First-principles data

| formula | symmetry | theory | result |
|---|---|---|---|
| Zr2Pd2Au | Cmcm | DFT-r2SCAN | cell volume per atom 18.3 Å³ per atom |
| RbTlPaBr6 | P-31c | r2SCAN+rVV10 | hull distance 53 meV atom⁻¹; cohesive energy of the solid 3.70 eV atom⁻¹; density ρ 4.63 g/cm³; DFT+SOC formation energy -1.573 eV atom⁻¹ |